r²SCAN gives an In atom (with a share of the trapped electrons; neighbours O at 2.20, 2.21 and 2.22 Å; nearest metal In at 2.81 Å; 2.24 Å from the defect) at an O vacancy (charge 0; the missing O was bonded to 3 In and 1 Ga; nearest metals In at 2.0 Å, Ga at 2.0 Å, In at 2.2 Å, In at 2.5 Å and Zn at 3.5 Å) in low-density non-crystalline InGaZnO4 (mass density 4.75 g/cm³) (remark: not checked against measurements; a learned potential made the glass; with the core hole its sign may differ) an initial-state In 1s core-level shift (CLS) from the mean In binding energy in the defect-free film of 0.84 eV and an In 1s binding energy shift in the initial-state approximation, relative to the same atom without the defect of 0.33 eV. r²SCAN gives an In atom (bonded to 5 O; to 6 O without the defect; 2.76 Å from the defect) at interstitial H (charge +1; as a hydroxyl; nearest metals Zn at 2.5 Å, In at 2.7 Å, Zn at 2.7 Å, In at 2.8 Å and Zn at 2.8 Å) in amorphous In-Ga-Zn oxide (In:Ga:Zn = 3:1:1) (remark: not checked against measurements; a learned potential made the glass; without the cell's charged background, about 0.2 eV higher per unit of positive charge; with the core hole its sign may differ) an initial-state In 1s core-level shift (CLS) from the mean In binding energy in the defect-free film of -0.06 eV and an In 1s binding energy shift in the initial-state approximation, relative to the same atom without the defect of -0.03 eV. r²SCAN gives an In atom (bonded to 5 O; 3.17 Å from the defect) at an O vacancy holding one H (charge -1; as H on metal; the missing O was bonded to 3 In; nearest metals In at 2.1 Å, In at 2.4 Å, In at 2.5 Å, In at 3.2 Å and In at 3.6 Å) in amorphous In2O3 (remark: not checked against measurements; a learned potential made the glass; it may ionize in a larger cell; metals trap two of the electrons, and in HSE06 such forms are almost never as stable as charge +1; includes a lasting rearrangement of the glass; without the cell's charged background, about 0.2 eV higher per unit of positive charge; with the core hole its sign may differ) an initial-state In 1s core-level shift (CLS) from the mean In binding energy in the defect-free film of 0.03 eV and an In 1s binding energy shift in the initial-state approximation, relative to the same atom without the defect of -0.13 eV. r²SCAN predicts that an In atom (bonded to 7 O; to 6 O without the defect; 3.61 Å from the defect) at interstitial H (charge +1; as a hydroxyl; nearest metals In at 2.6 Å, In at 2.7 Å, In at 2.8 Å, Ga at 3.0 Å and In at 3.2 Å) in amorphous In-Ga-Zn oxide (In:Ga:Zn = 10:1:1) (remark: not checked against measurements; a learned potential made the glass; without the cell's charged background, about 0.2 eV higher per unit of positive charge; with the core hole its sign may differ) has an initial-state In 1s core-level shift (CLS) from the mean In binding energy in the defect-free film of -0.07 eV and an In 1s binding energy shift in the initial-state approximation, relative to the same atom without the defect of 0.11 eV. r²SCAN gives an In atom (bonded to 5 O; 3.76 Å from the defect) at an O vacancy holding one H (charge +1; as H on metal; the missing O was bonded to 1 In and 2 Zn; nearest metals Zn at 1.8 Å, In at 2.0 Å, Zn at 2.8 Å, Zn at 2.9 Å and Zn at 3.0 Å) in amorphous indium gallium zinc oxide with an atomic ratio of In:Ga:Zn = 1:1:2 (remark: not checked against measurements; a learned potential made the glass; without the cell's charged background, about 0.2 eV higher per unit of positive charge; with the core hole its sign may differ) an initial-state In 1s core-level shift (CLS) from the mean In binding energy in the defect-free film of 0.09 eV and an In 1s binding energy shift in the initial-state approximation, relative to the same atom without the defect of 0.00 eV. r²SCAN gives an In atom (bonded to 5 O; 3.50 Å from the defect) at interstitial H (charge -1; as H on metal; nearest metals Ga at 1.6 Å, Ga at 2.4 Å, Ga at 2.7 Å, Ga at 2.8 Å and Zn at 3.4 Å) in amorphous In-Ga-Zn oxide (In:Ga:Zn = 1:2:1) (remark: not checked against measurements; a learned potential made the glass; usually not the lowest form at this charge; without the cell's charged background, about 0.2 eV higher per unit of positive charge; with the core hole its sign may differ) an initial-state In 1s core-level shift (CLS) from the mean In binding energy in the defect-free film of 0.15 eV and an In 1s binding energy shift in the initial-state approximation, relative to the same atom without the defect of -0.13 eV. r²SCAN predicts that an In atom (bonded to 6 O; 3.77 Å from the defect) (the lower in shift of 2 such) at an O vacancy (charge +2; the missing O was bonded to 2 In, 1 Ga and 1 Zn; nearest metals Ga at 2.3 Å, In at 2.3 Å, In at 2.5 Å, Zn at 2.7 Å and In at 3.6 Å) in amorphous indium gallium zinc oxide with an atomic ratio of In:Ga:Zn = 4:1:1 (remark: not checked against measurements; a learned potential made the glass; includes a lasting rearrangement of the glass; without the cell's charged background, about 0.2 eV higher per unit of positive charge; with the core hole its sign may differ) has an initial-state In 1s core-level shift (CLS) from the mean In binding energy in the defect-free film of -0.05 eV and an In 1s binding energy shift in the initial-state approximation, relative to the same atom without the defect of 0.03 eV. r²SCAN gives an In atom (bonded to 5 O and 1 H; to 6 O without the defect; 2.21 Å from the defect) at an O vacancy holding two H (charge 0; as two H on metals; the missing O was bonded to 2 In and 1 Ga; nearest metals Ga at 1.9 Å, In at 2.1 Å, In at 2.2 Å, Ga at 3.6 Å and In at 3.7 Å) in amorphous ternary oxide containing indium and gallium in a mole ratio of 1 to 1 (remark: not checked against measurements; a learned potential made the glass; with the core hole its sign may differ) an initial-state In 1s core-level shift (CLS) from the mean In binding energy in the defect-free film of 0.12 eV and an In 1s binding energy shift in the initial-state approximation, relative to the same atom without the defect of 0.62 eV. r²SCAN gives an In atom (bonded to 6 O; to 5 O without the defect; 3.53 Å from the defect) at an O vacancy (charge +2; the missing O was bonded to 2 In and 2 Zn; nearest metals In at 2.2 Å, Zn at 2.3 Å, Zn at 2.4 Å, In at 2.6 Å and Zn at 3.4 Å) in amorphous In-Zn oxide (In:Zn = 1:2) (remark: not checked against measurements; a learned potential made the glass; includes a lasting rearrangement of the glass; without the cell's charged background, about 0.2 eV higher per unit of positive charge; with the core hole its sign may differ) an initial-state In 1s core-level shift (CLS) from the mean In binding energy in the defect-free film of 0.39 eV and an In 1s binding energy shift in the initial-state approximation, relative to the same atom without the defect of 0.20 eV. r²SCAN gives an In atom (neighbours O at 2.14, 2.16, 2.16, 2.27 and 2.34 Å; H at 1.99 Å; nearest metal Ga at 3.12 Å; 1.99 Å from the defect) at an O vacancy holding one H (charge +1; as H on metal; the missing O was bonded to 3 In; nearest metals In at 2.1 Å, In at 2.2 Å, In at 2.4 Å, In at 3.1 Å and In at 3.2 Å) in amorphous In-Ga-Zn oxide (In:Ga:Zn = 4:2:3) (remark: not checked against measurements; a learned potential made the glass; without the cell's charged background, about 0.2 eV higher per unit of positive charge; with the core hole its sign may differ) an initial-state In 1s core-level shift (CLS) from the mean In binding energy in the defect-free film of 0.46 eV and an In 1s binding energy shift in the initial-state approximation, relative to the same atom without the defect of 0.43 eV. r²SCAN predicts that an In atom (bonded to 6 O; 3.88 Å from the defect) at an O vacancy (charge 0; the missing O was bonded to 2 In and 2 Ga; nearest metals In at 1.9 Å, Ga at 2.2 Å, In at 2.3 Å, Ga at 2.4 Å and In at 2.9 Å) in amorphous indium gallium zinc oxide with an atomic ratio of In:Ga:Zn = 3:2:1 (remark: not checked against measurements; a learned potential made the glass; with the core hole its sign may differ) has an initial-state In 1s core-level shift (CLS) from the mean In binding energy in the defect-free film of -0.23 eV and an In 1s binding energy shift in the initial-state approximation, relative to the same atom without the defect of 0.10 eV. r²SCAN predicts that an In atom (bonded to 5 O; 2.68 Å from the defect) at interstitial H (charge +1; as a hydroxyl; nearest metals Zn at 2.5 Å, In at 2.7 Å, In at 2.8 Å, In at 3.2 Å and In at 3.2 Å) in amorphous indium gallium zinc oxide with an atomic ratio of In:Ga:Zn = 2:1:1 (remark: not checked against measurements; a learned potential made the glass; without the cell's charged background, about 0.2 eV higher per unit of positive charge; with the core hole its sign may differ) has an initial-state In 1s core-level shift (CLS) from the mean In binding energy in the defect-free film of 0.50 eV and an In 1s binding energy shift in the initial-state approximation, relative to the same atom without the defect of 0.16 eV.